First-principles data

PBEsol+DMFT run on tetragonal SrCu3O4 (P4/mmm) finished: largest persistent d-electron local moment in the paramagnet = 0.815 Bohr magnetons, largest instantaneous d-shell moment m_inst = 0.929 Bohr magnetons
PBEsol+DMFT run on rhombohedral Ta7Co6 (R-3m) finished: largest persistent d-electron local moment in the paramagnet = 0.163 Bohr magnetons, largest instantaneous d-shell moment m_inst = 1.465 Bohr magnetons, quasiparticle mass enhancement = 1.185
PBEsol+DMFT run on monoclinic NiAg2CuSn4 (C2/m) finished: largest persistent d-electron local moment in the paramagnet = 0.026 Bohr magnetons, largest instantaneous d-shell moment m_inst = 0.945 Bohr magnetons, quasiparticle mass enhancement = 1.046
PBEsol+DMFT run on tetragonal V2FePt9 (P4/mmm) finished: largest persistent d-electron local moment in the paramagnet = 2.889 Bohr magnetons, largest instantaneous d-shell moment m_inst = 3.019 Bohr magnetons
PBEsol+DMFT run on NiAlAsSe (R3m) finished: largest persistent d-electron local moment in the paramagnet = 0.251 Bohr magnetons, largest instantaneous d-shell moment m_inst = 1.056 Bohr magnetons, quasiparticle mass enhancement = 1.485
PBEsol+DMFT run on monoclinic MnNiV2O7 (C2), ε_[001] = -1.5%, uniaxial (remark: not the ground state) finished: largest persistent d-electron local moment in the paramagnet = 4.773 Bohr magnetons, largest instantaneous d-shell moment m_inst = 4.797 Bohr magnetons
PBEsol+DMFT run on monoclinic Rh2Co (C2/m), ε_[010] = +1.5%, uniaxial finished: largest persistent d-electron local moment in the paramagnet = 0.986 Bohr magnetons, largest instantaneous d-shell moment m_inst = 1.740 Bohr magnetons, quasiparticle mass enhancement = 1.930
PBEsol+DMFT run on tetragonal CrPt2Cd (P4/mmm), ε_[110] = +1.2%, uniaxial finished: largest persistent d-electron local moment in the paramagnet = 3.504 Bohr magnetons, largest instantaneous d-shell moment m_inst = 3.744 Bohr magnetons
PBEsol+DMFT run on tetragonal Cs2FeF5 (P4/mmm) finished: largest persistent d-electron local moment in the paramagnet = 4.801 Bohr magnetons, largest instantaneous d-shell moment m_inst = 4.820 Bohr magnetons
PBEsol+DMFT run on HfTiGe (P4/nmm), +3% biaxial strain in the (110) plane, other dimensions held finished: largest persistent d-electron local moment in the paramagnet = 0.298 Bohr magnetons, largest instantaneous d-shell moment m_inst = 1.662 Bohr magnetons, quasiparticle mass enhancement = 1.240
PBEsol+DMFT run on tetragonal Zr2VSb (P4/mmm) finished: largest persistent d-electron local moment in the paramagnet = 0.807 Bohr magnetons, largest instantaneous d-shell moment m_inst = 2.000 Bohr magnetons, quasiparticle mass enhancement = 1.524
PBEsol+DMFT run on cubic Nb3Ru (Pm-3n) finished: largest persistent d-electron local moment in the paramagnet = 0.072 Bohr magnetons, largest instantaneous d-shell moment m_inst = 1.725 Bohr magnetons, quasiparticle mass enhancement = 1.107
PBEsol+DMFT run on orthorhombic Co5Zn3 (Cmmm) finished: largest persistent d-electron local moment in the paramagnet = 1.125 Bohr magnetons, largest instantaneous d-shell moment m_inst = 1.659 Bohr magnetons, quasiparticle mass enhancement = 2.941
PBEsol+DMFT run on rhombohedral Co3Al2 (R-3m), ε_[0001] = +1.6%, uniaxial finished: largest persistent d-electron local moment in the paramagnet = 0.551 Bohr magnetons, largest instantaneous d-shell moment m_inst = 1.480 Bohr magnetons, quasiparticle mass enhancement = 1.947
PBEsol+DMFT run on monoclinic Fe3Pd3Pt2Ni2 (Pm), strained +5.4% in shear between [100] and [010] finished: largest persistent d-electron local moment in the paramagnet = 2.754 Bohr magnetons, largest instantaneous d-shell moment m_inst = 2.913 Bohr magnetons
PBEsol+DMFT run on trigonal Ca3MgFe2O9 (P-3m1) finished: largest persistent d-electron local moment in the paramagnet = 2.803 Bohr magnetons, largest instantaneous d-shell moment m_inst = 3.075 Bohr magnetons